## yttrium disulfide (space group C2/m)
PET-OMat-S (machine-learned potential) results
enthalpy of formation: -1.8 eV per atom

## potassium niobate (space group R-3), (10-11) facet, slab thickness = 9.1 Å
r²SCAN results
CBM depth below vacuum: 1.7 eV

## H2 Hf1 Te1 (space group R3m), (11-20) facet, slab thickness = 10.6 Å
WC results
ionization energy: 4.8 eV

## MgZrRhIn (space group F-43m), (110) surface, 9.3 Å film
vdW-DF-C09 results
remark: doubtful: it includes the strain energy of another functional's geometry
specific surface energy: 1.8 J/m^2

## Cd1 Hg3 Se2 Te2 (space group R3m), neutral Cd vacancy, 32 atoms/cell
r²SCAN results
mean outward NN displacement Δr around the defect: -0.167 Å
greatest distance moved by any host atom: 0.348 Å

## cubic double perovskite strontium aluminum niobate, Ir substitutional on Al, 1 of 4 replaced
HSE results
remark: doubtful: it includes the strain energy of another functional's geometry
energy of substitution: 6.4 eV

## Mg2 Pd3 Zn1 (space group P4/mmm), (110) facet, slab thickness = 6.3 Å
GGA-PBEsol results
average DOS within approximately ±0.2 eV of the Fermi level: 0.447 states/eV per atom

## Au1 P4 Sn5 (space group I4/mmm), (100) facet, slab thickness = 7.8 Å
HSE results
theoretical band gap: 0.0 eV

## BSe (space group R-3m), sheet, 2 layers
HSE12 results
CBM depth below vacuum: 2.4 eV

## Ge1 N4 Sn1 Zn2 (space group Pmn21)
r²SCAN results
unit cell dimension a: 6.487 Å
b-axis lattice constant: 5.702 Å
unit-cell parameter c: 5.335 Å

## Al3 Ir1 (space group P63/mmc), In substitutional on Al (3-fold site), In doping level: 16.7%
MS-PBEl results
average DOS within approximately ±0.4 eV of the Fermi level: 0.246 states/eV per atom

## lithium hexachloroiridate(IV) (space group R-3)
rVV10 results
enthalpy of formation: -1.3 eV per atom

## Ga1 In6 P6 Sb1 (space group Cm), neutral Ga on the In site (site 1 of 6), 42-atom supercell, referenced to the pure elements
PET-OMAD-S (machine-learned potential) results
E_f: -0.2 eV

## Ru5 Sc4 W1 (space group P4/mmm), neutral W on the Ru site (site 1 of 3), 40-atom supercell, referenced to the pure elements
MACE-MPA-0 (machine-learned potential) results
E_f: 2.3 eV

## Ga1 N1 V3 (space group Cmcm), neutral Ga vacancy, 30-atom supercell, referenced to the pure elements
GGA-PBEsol results
E_f: 2.8 eV

## tin(II) oxalate (space group C2/c), Si substitutional on C, 1 of 12 replaced
r2SCAN+rVV10 results
remark: doubtful
energy of substitution: -1.6 eV

## Co1 Fe1 Ni2 Pt4 (space group I4/mmm), (100) facet, slab thickness = 7.6 Å
HSE12s results
remark: doubtful: the cells may be in different spin or electronic states, so their differences needn't come from the stated change
magnetic moment per atom: 1.2 Bohr magnetons per atom

## Al1 Co1 Cu4 Ru2 (space group R3m), Sn substitutional on Al, 1 of 4 replaced
r²SCAN results
energy of substitution: 1.2 eV

## Ag3 Al1 (space group C2/c), (001) facet, slab thickness = 7.0 Å
GGA-PBEsol results
remark: doubtful
average DOS within approximately ±0.2 eV of the Fermi level: 0.433 states/eV per atom

## Cs1 Na1 Sb1 (space group I4/mmm), Si substitutional on Sb, 1 of 10 replaced
DFT-LDA results
remark: doubtful: it includes the strain energy of another functional's geometry
energy of substitution: 1.9 eV

## Pd2 Ti1 (space group I4/mmm), Fe substitutional on Pd, 1 of 18 replaced
r2SCAN+rVV10 results
energy of substitution: 1.3 eV

## Ti3CoAl8 (space group P2/m), neutral Al vacancy (site 4 of 5), 24-atom cell, from the pure elements
r²SCAN results
E_f: 2.7 eV

## VO2 (space group I4/m), (100) surface, 15.0 Å film
HSE03 results
magnetic moment per atom: 0.3 Bohr magnetons per atom

## tin(II) bromide (space group P-3m1), nanosheet, thickness of 4 layers
HSE results
ionization energy: 6.8 eV

## Cs2 I6 Th1 (space group Fm-3m), (111) facet, slab thickness = 6.9 Å
MVS results
ionization energy: 6.6 eV

## cubic magnesium germanide, S substitutional on Ge, S doping level: 25%
r2SCAN+D3(BJ) results
theoretical width of the largest electronic gap close to EF: 0.266 eV
theoretical gap between the highest occupied and lowest unoccupied levels: 0.000 eV
observed: undoped Mg2Ge (antifluorite, Fm-3m): band gap = 0.54 eV (298 K)

## BaSrPtGe (space group R3m), (11-20) surface, 8.8 Å film
r2SCAN+SOC results
average DOS within approximately ±0.2 eV of the Fermi level: 0.899 states/eV per atom

## Nb2 Ti1 V1 (space group F-43m)
AM05 results
average DOS within approximately ±0.2 eV of the Fermi level: 1.929 states/eV per atom
mean Fermi speed: 3.514 10⁵ m/s

## Ta4Pt4Al3In (space group P-43m)
GGA-PBEsol results
isotropic aggregate VS: 2.531 km/s
Debye temperature ΘD from the average sound velocity: 318.5 K

## potassium chloride, neutral K vacancy, potassium-rich, 32 atoms/cell
GGA-PBEsol results
E_f: 5.3 eV

## N1 Ti3 (space group R-3c), neutral Ti self-interstitial, 32 atoms/cell
r²SCAN results
average DOS within approximately ±0.4 eV of the Fermi level: 0.731 states/eV per atom

## Bi1 O4 Y1 (space group P2/c)
GGA-PBEsol results
directionally averaged hole effective mass (harmonic mean): 2.199 m_e
Voigt–Reuss–Hill shear modulus: 45.96 GPa
Young's modulus (Voigt–Reuss–Hill average): 123.6 GPa
Poisson's ratio (Hill): 0.344
longitudinal sound velocity vl (polycrystalline): 5.013 km/s